First-principles data

| compound | space group | functional | smallest vertical gap to the next band up among states near the conduction band edge [eV] | electron effective mass in the lightest direction [m_e] | effective electron mass mn* in the direction of largest mass [m_e] | energy separation between the CBM and the opposite-spin conduction band edge [eV] | energy separation to the next conduction band at the CBM [eV] | minimum splitting between the top two valence bands near the VBM [eV] |
|---|---|---|---|---|---|---|---|---|
| BaTiF6 | Fm-3m | r2SCAN+U+rVV10 | 0.00 | 7.64 | 7.64 | 0.00 | 0.18 | 0.00 |